Computed values

interstitial H in amorphous InGaZnO₄ (cooling rate of 270 × 10¹² K/s), 168-atom sample no. 2 | r²SCAN (remark: a learned potential made the glass; not checked against measurements) | mean energy over all O sites, relative to the most stable form found (charge +1): 0.99 eV | standard deviation of the energy over all O sites (charge +1): 0.40 eV
4H-SiC substrate with its polar faces covered by nitrided SiO₂, Si atom (bonded to 4 O at 1.60 to 1.63 Å; 4.6 Å from the defect's centre; 4.9 Å into the amorphous SiO2 from the interface at the Si face (0001) of 4H-SiC) at interstitial H (charge +1; 1.6 Å into the amorphous SiO2 from the interface at the Si face (0001) of 4H-SiC) in a stack | r2SCAN ΔSCF on HSE06 geometries (remark: atoms' shifts narrowly missed their lab check; one small model of the interface; the frozen core made Si's shifts 12% too large in test molecules) | core-level Si 2p binding-energy shift (relative to the same atom without the defect): 0.21 eV
SiO₂ on strained Si₀.₇₅Ge₀.₂₅(110), lattice-matched in-plane to Si, Si dangling bond (backed by three Si, a centre of the Pb family) near the interface, 0.9 Å into the Si0.75Ge0.25 from interface 1, total charge +1, reaction: Si-H + H in a bond of the channel → bare Si + H2 | HISS (remark: one path at one site in one model; the same calculation in HSE06 missed its lab check) | forward barrier: 1.09 eV | reverse barrier: 0.62 eV | reaction energy (final less initial state): 0.46 eV
second transition state in the aqueous cleavage of the Si-O bond of Si(OH)3-OPO(OH)2 (a cluster model of phosphosilicate glass) by HF2⁻, 3 further explicit waters, etchant at 1 mol/L, associative path; at this point: Si-O breaks | B3LYP-D4/C-PCM | Si-O distance (bond to the leaving group): 2.190 Å | magnitude of the imaginary frequency: 128 cm-1
amorphous mixed oxide of indium, gallium and zinc in the atomic proportions 4:2:3, O atom (bonded to 2 In and 1 Ga at 1.88 to 2.26 Å), defect-free, quenched sample 6 | r²SCAN (remark: such values missed their lab check; a learned potential made the glass) | quadrupole coupling C_Q of ¹⁷O: 3.40 MHz | field-gradient asymmetry η: 0.58
gas-phase dissociation GeMe(OMe)3 → GeMe(OMe)2 + OCH3 | PBE0-D3(BJ)//ωB97X-D3(BJ) (remark: not checked against measurements) | bond dissociation energy at 0 K: 3.72 eV
indium(III) phosphide, lithium incorporated on the indium sublattice, in its lowest form at each charge | HSE | isotropic principal value of the elastic dipole (positive if it expands the crystal) (charge -2, Fermi level at the valence band top): -3.5 eV
monoclinic hafnia, ruthenium interstitial, net spin 1 μB at charge +1 and 0 μB at charge 0 | DD-r2SCAN | mass-weighted displacement ΔQ between the charge states (+1/0): 2.70 amu^½ Å | largest displacement of an atom between the charge states (+1/0): 0.14 Å
SiH* dissociation to H* and Si* on the Si-terminated (112) surface of tetragonal WSi₂ | harmonic transition-state theory on optB88-vdW//rev-vdW-DF2 (remark: the same calculation in rev-vdW-DF2 missed its lab check on barriers) | log10 of the forward rate constant in s⁻¹ (200 °C): 9.7 | log10 of the forward rate constant in s⁻¹ (300 °C): 10.3 | log10 of the forward rate constant in s⁻¹ (400 °C): 10.7 | log10 of the backward rate constant in s⁻¹ (300 °C, per site at unit coverages): 6.8
gas-phase silylation reaction WO₂Cl₂ + SiH₄ → WO₂(SiH₃)Cl + HCl | ωB97X-D3(BJ) | W-Cl distance (reacting bond in the first reactant): 2.25 Å | W-Cl Mayer bond order (reacting bond in the first reactant): 1.09 | Hirshfeld charge on the W in the first reactant: 0.78 e | H-Si distance (reacting bond in the second reactant): 1.48 Å | H-Si Mayer bond order (reacting bond in the second reactant): 0.96
bare (100) face of TiN, butylamine adsorbed, 1.16 nm² cell, gas at 10 Pa | transition-state theory on rev-vdW-DF2//r2SCAN+rVV10 (remark: not checked against measurements) | log10 of the equilibrium fractional coverage by the intact molecule, ignoring reactions (250 °C): -3.1
rutile germania (space group P4₂/mnm), arsenic incorporated on the oxygen sublattice | HSE (remark: a further charge may be stable; not checked against measurements) | highest stable charge: 5 e | lowest stable charge: -1 e
Al atom dissolved interstitially in amorphous Ta₂O₅, Fermi level at mid-gap | HSE06 on r2SCAN geometries (remark: not checked against measurements; a learned potential made the glass) | most stable charge state: 3 e
the B20 CoSi(001) / 4 atomic planes of hcp Ru(0001) / B20 CoSi(001) junction, listed from the bottom up, matched at 5:15:5 surface cells, strained by up to 1.7%, each crystal's close-packed rows turned from the last one's by 3° then 3° | LDA + Landauer transport (remark: the same calculation in r2SCAN missed its lab check on sharp joins of pure metals; an idealized interface; sensitive to the cell, as the crystal has few channels; its magnetic state is unsure) | specific resistance: 31.1 fΩ m² | mean electron reflection probability: 70.7 % | Landauer conductance per area: 0.02274 ×10¹⁵ S/m²
2×1 reconstruction of the clean Si(001) surface, reaction AsH2C(CH3)3(g) → AsHC(CH3)3* + H* (dissociative adsorption) at the two atoms of one dimer (bare Ge and bare Ge), 2.36 nm² cell | RPBE//r2SCAN+rVV10 (remark: r2SCAN+rVV10 missed its lab check on barriers) | activation barrier (from the adsorbed state): 0.73 eV | transition-state energy (relative to the separated reactants): 0.29 eV | reverse barrier: 1.03 eV
gaseous AsH2(SH), name: (sulfanyl)arsine | ωB97M-V without VV10//ωB97X-D3(BJ) (remark: not checked against measurements) | mean static electronic polarizability: 8.38 Å³
B-tantala, strontium incorporated on the tantalum sublattice | HSE (remark: the host's gap is unsure) | transition level above valence band (+3/+1): 0.78 eV | transition level below conduction band (+3/+1): 3.98 eV | transition level above valence band (+1/-1): 1.44 eV | transition level below conduction band (+1/-1): 3.32 eV | transition level above valence band (-1/-3): 1.92 eV | transition level below conduction band (-1/-3): 2.84 eV
gas-phase ion-pair formation e⁻ + SiH2(NHtBu) → SiH(NHtBu)⁺ + H⁻ + e⁻ | ωB97M-V//ωB97X-D3(BJ) (remark: not checked against measurements) | thermochemical threshold energy at 0 K: 9.22 eV
the product complex of the gas-phase silylation Rh(CH2CHCH2)3 + SiH2Cl2 → Rh(CH2CHCH2)2(SiHCl2) + CH3CHCH2, singlet | ωB97X-D3(BJ) | entropy at 298 K and 1 bar relative to the separated reactants: -174.1 J/(mol K) | C-Si distance (additional bond between the two reactants): 2.75 Å | C-Si Mayer bond order (additional bond between the two reactants): 0.14 | total Hirshfeld charge on the first reactant's atoms: 0.19 e
polar orthorhombic (Pca21) HfO₂ with Ti on 6.25% of the cation sites, (001) film at +1% biaxial strain, one quasi-random Hf30Ti2O64 cell | HSE06 on r2SCAN+rVV10 geometries (remark: not checked against measurements) | theoretical band gap (counting any defect levels): 4.7 eV
gas-phase reaction SnCl3(NHtBu) → SnCl3(NH2) + Me2C=CH2 | PBE0-D3(BJ) (remark: not checked against measurements) | activation enthalpy at 298 K (one step): 256.3 kJ/mol | activation entropy at 298 K and 1 bar (one step): 16 J/(mol K)
pristine Cu(100), ordered monolayer of the carboxylic acid C19H38O2 (R-COOH → RCOO* + ½ H2, R = octadecyl), 5.26 molecules per nm², 2 per cell | rev-vdW-DF2 (remark: not checked against measurements) | reaction energy per molecule (from the uncoated surface and the gas, negative if favourable): -2.41 eV | reaction energy per area (from the uncoated surface and the gas, negative if favourable): -12.7 eV/nm² | work function of the uncoated surface: 4.83 eV
gas-phase dissociative electron attachment e⁻ + Ir(MeCp)(C2H4)2 → Ir(C2H4)2⁻ + MeCp | r2SCAN-D4//ωB97X-D3(BJ) (remark: not checked against measurements) | thermochemical threshold energy at 0 K: 2.73 eV
ordered Ge₀.₂₅Si₀.₇₅ (space group P4̄m2), titanium incorporated on the germanium sublattice, an ordered alloy | r²SCAN (remark: may be far off, from a poor partition) | Bader charge of the Ti atom (defect charge 0): 1.25 e
clean Ge(001)-(2×1) surface, εxx = εyy = −3.0%, reaction SiH3CH3(g) → SiH2CH3* + H* (dissociative adsorption) at the two atoms of one dimer (bare Ge and bare Ge), 2.41 nm² cell | r2SCAN+rVV10 | zero-point correction to the activation barrier (from the adsorbed state): -0.04 eV | zero-point correction to the transition-state energy (relative to the separated reactants): -0.03 eV | zero-point correction to the adsorption energy before reaction: 0.02 eV | zero-point correction to the reaction energy (from the separated reactants to the product): 0.03 eV
Nb4N3 (space group I4/mmm), dissolved Ru, rich limits set by the pure elements or spontaneous vacancies, ignoring other compounds | PBEsol on r2SCAN geometries (remark: not checked against measurements) | equilibrium activation energy of diffusion as an interstitial, from its most stable site (Nb-rich): 6.54 eV | equilibrium activation energy of diffusion as an interstitial, from its most stable site (N-rich): 8.58 eV
BiCl₃ on the (101) face of low-cristobalite SiO₂ bearing 4.9 single silanol groups per nm², coverage 0.61 per nm², intact | RPBE-D3//r2SCAN+rVV10 (remark: the same calculation in r2SCAN+rVV10 missed its lab check) | adsorption energy (negative if bound): -0.76 eV
Si(100)-(2×1), with one H on each dimer atom, reaction Si-H* + HfCl4 → Si-Cl* + HfHCl3 at a full inhibitor layer of butylphosphonic acid (bound by BuPO3H2 + H* → PC4H10O3* + H2; 5.1 per nm²), 1.18 nm² cell | ωB97M-V//r2SCAN+rVV10 (remark: not checked against measurements) | reaction energy (from the separated reactants to the separated products): 2.37 eV
bare monoclinic ZrO2(-111), ordered monolayer of the thiol C12H10S (R-SH → RS* + H*, R = biphenyl-4-yl, H* on a surface anion), 2.25 molecules per nm², 1 per cell | rev-vdW-DF2 (remark: this kind of calculation missed its lab check) | monolayer thickness (from the uncoated surface's top atom to the molecules', not counting H): 5.8 Å
Ru(0001), with a full layer of H in fcc hollows versus methylated amorphous SiO2 (a model of SiOCH), with 2.8 Si-CH3 and 1.4 OH per nm², initial uptake of bis(ethylcyclopentadienyl)ruthenium with no inhibitor, precursor at 10 Pa | transition-state theory on optB88-vdW//r2SCAN+rVV10 (no better than guessing on published processes) (remark: r2SCAN+rVV10 missed its lab check on sticking probabilities; first steps on ideal surfaces, not a film's selectivity; one patch of a glass that a learned potential made; the slab may have a lower form; this approach missed its lab check on selectivity; uptake on H-covered Ru may be too high; uptake on SiOCH may be too high) | log10 of the uptake rate on H-covered Ru over that on SiOCH (250 °C): 2.8 | log10 of the uptake rate on H-covered Ru over that on SiOCH (350 °C): 1.6
CH₃CH/CoSi₂(111) (Si-terminated) | rev-vdW-DF2 | shortest bond from adsorbate C to surface Si: 1.85 Å | shortest bond from adsorbate C to surface Co: 2.11 Å | C-H bond length within the adsorbate: 1.10 Å | C-C bond length within the adsorbate: 1.51 Å
Hf₀.₅Zr₀.₅O₂ (polar orthorhombic Pca2₁) doped with Pb on 3.12% of the cation sublattice and charge-balanced by vacancies on 1.56% of O sites, stress-free, one quasi-random Zr16Hf15PbO63 cell, lowest unconstrained path found for polarization reversal in 32 formula units | LDA (remark: not checked against measurements; the saddle is unconfirmed) | switching barrier: 40.0 meV per formula unit